Calculated properties

At the DFT (PBE) level, Cd3HgSe4 in Pm shows a volume per atom of 29.9 Å^3/atom. At the MACE-MPA-0 (machine-learned potential) level, NaLiTa2O6 in R3 shows an incompressibility of 71 GPa. At the MACE-MPA-0 (machine-learned potential) level, Ag2CuSn in Pm shows a modulus of rigidity (Hill average) of 18.47 GPa, an aggregate Young's modulus Y (VRH) of 51.13 GPa, a Poisson's ratio (Hill) of 0.384, an isotropic aggregate V_P of 3.258 km/s, a transverse sound velocity v_t of the polycrystalline aggregate of 1.412 km/s and an elastic Debye temperature θ_D of 181.8 K. At the DFT (PBE) level, the neutral N vacancy (next to 1 Al and 5 Sc) in Sc3AlN4 in I4/mmm (32-atom cell) shows an average outward displacement of the defect's nearest neighbors of 0.061 angstrom and a largest host-atom relaxation distance of 0.108 angstrom. According to r2SCAN meta-GGA, elpasolite Rb2NaCoF6 has a volume per atom of 14.7 Å^3/atom. According to DFT (PBE), GeSb2Te4(10-11) surface in R-3m (7.3 Å film) has a vacuum work function of 4.61 eV. At the HSE06 hybrid DFT level, a neutral native Sn interstitial in K5SnAs3 in P21/c (36-atom cell) shows a theoretical largest energy gap near the Fermi level of 0.794 eV and a theoretical highest occupied to lowest unoccupied eigenvalue gap of 0.794 eV. According to rev-vdW-DF2, a neutral Mo vacancy (next to 3 S and 3 Te) in Mo2S3Te in Pmn21 (24-atom cell) has an average outward displacement of the defect's nearest neighbors of -0.091 angstrom and a largest host-atom relaxation distance of 0.366 angstrom. According to DFT (PBEsol), Ti2TaVO8 in P1 has a magnetization M of 0.17 Bohr magnetons per atom. At the PBE+D3(BJ) level, a 2D slab of Sb4S3Te3 in Cm (3 layers) shows an average distance from each atom to its closest neighbor of 2.805 angstrom, a vertical distance between the top and bottom atoms of 26.57 angstrom and an avg. interlayer spacing of 9.667 angstrom. According to RPBE, Cd4Te3S in P-43m has a modulus of rigidity (Hill average) of 12.15 GPa, an aggregate Young's modulus Y (VRH) of 32.41 GPa, a ΔH_mix relative to CdTe (F-43m) and CdS (F-43m) of 25.71 meV/atom, a Poisson's ratio (Hill) of 0.333, an isotropic aggregate V_P of 3.080 km/s and a transverse sound velocity v_t of the polycrystalline aggregate of 1.541 km/s. According to DFT-LDA, AgCuBr2(11-20) surface in P3m1 (4.2 Å film) (remark: doubtful: it includes the strain energy of another functional's geometry) has a surface energy per unit area of 0.29 J m⁻². At the TPSS level, Li3PSe4 in I-42m shows a hole eff. mass (directional harmonic avg.) of 1.049 m₀. At the DFT-LDA level, HfZrSe2Te2 in Pm shows a density of states within about 0.2 eV of the Fermi energy of 0.235 states/eV per atom. At the mBJ level, In2PSb in Cm shows an effective mass of electrons of 0.04 m₀. At the DFT (PBE) level, GaAlP2(100) surface in P-4m2 (13.6 Å film) shows an average distance from each atom to its closest neighbor of 2.363 angstrom, a height difference between the highest and lowest nuclei in the film of 12.08 angstrom and a shortest nearest-neighbor distance of 2.329 angstrom. At the DFT-LDA level, a 2D slab of Al2SeS in R3m (1 layer) shows an enthalpy of formation of -0.79 eV/atom. At the r2SCAN0 level, a neutral native Ga interstitial in Cu2ScGaO4 in P-3m1 (32-atom cell) (remark: doubtful: the step to a band edge, which was taken from another method's bands, may not hold here) shows a theoretical highest occupied to lowest unoccupied eigenvalue gap of 0.000 eV. According to MACE-MPA-0 (machine-learned potential), the (110) surface of Li in Fm-3m (10.7 Å film) has a surface energy per unit area of 0.48 J m⁻². According to PET-OMat-S+D3(BJ) (machine-learned potential), substitutional Cd on the In site (site 1 of 2) in InGaPSb in Pm (1 in 8) has a ΔE_sub of 0.25 eV. At the DFT-LDA level, diamond-cubic Ge(001) surface (7.2 Å film, hydrogen-capped) shows a valence band maximum below the vacuum level of 5.03 eV. At the DFT (PBE) level, the (001) surface of orthorhombic Ag2SO4 in Fddd (12.3 Å film) shows an average distance from each atom to its closest neighbor of 1.721 angstrom, a height difference between the highest and lowest nuclei in the film of 11.27 angstrom and a shortest nearest-neighbor distance of 1.487 angstrom. According to DFT (PBE), Fe3Ni2(100) surface in C2/m (11.6 Å film) has an average distance from each atom to its closest neighbor of 2.392 angstrom, a height difference between the highest and lowest nuclei in the film of 10.12 angstrom and a shortest nearest-neighbor distance of 2.322 angstrom. At the PBEsol+D3 level, zinc-blende InN (remark: doubtful) shows a modulus of rigidity (Hill average) of 44.25 GPa, an aggregate Young's modulus Y (VRH) of 119.1 GPa, an elastic constant C11 of 159.7 GPa, an elastic constant C12 of 112.9 GPa, an elastic constant C44 of 67.64 GPa and a Poisson's ratio (Hill) of 0.345. At the PBE+D3 level, neutral interstitial Li in SeS2 in C2 (24-atom cell, Se-rich) (remark: doubtful: it includes the strain energy of another functional's geometry) shows a formation enthalpy of -0.73 eV. At the MACE-MPA-0 (machine-learned potential) level, Hf2TiCN2(010) surface in Imm2 (6.8 Å film) shows a surface energy per unit area of 1.59 J m⁻². According to DFT (PBE), orthorhombic PdGe(010) surface (3.6 Å film) has a vacuum work function of 4.76 eV. At the RPBE level, HfSiO4(110) surface in F-43m (8.7 Å film) shows a valence band maximum below the vacuum level of 5.80 eV. At the DFT (PBE) level, ZrTiO4(100) surface in Pmma (7.8 Å film) shows a valence band maximum below the vacuum level of 6.77 eV. At the DFT (PBEsol) level, Sn substituting for Sb in CuMnSb in I-4m2 (1 in 8) shows a density of states within about 0.4 eV of the Fermi energy of 0.394 states/eV per atom, a net spin magnetisation per cell of 0.061 μ_B and a maximum atom-resolved spin moment of 3.819 μ_B. At the DFT (PBEsol) level, substitutional In on the Si site in C3Si in P3m1 (1 in 9) shows a theoretical largest energy gap near the Fermi level of 0.639 eV and a theoretical highest occupied to lowest unoccupied eigenvalue gap of 0.000 eV. At the PET-MAD-S 1.6 (machine-learned potential) level, a neutral Se vacancy in Li2In2SeS3 in C2 (48-atom cell, from the pure elements) shows a formation enthalpy of 2.38 eV.